Computed values

With r²SCAN, we obtain for Ta<sub>2</sub>S (tantalum sulfide) (space group Pbcm) a bulk modulus of 159 GPa.

With r2SCAN, with independent particles, we obtain for HfCu<sub>2</sub>Al<sub>5</sub> intermetallic (space group I4/mmm) a film's extinction coefficient k at 193 nm of 2.42, a film's refractive index n at 193 nm of 0.90 and a thickness for an optical density of 3 at 193 nm of 47 nm.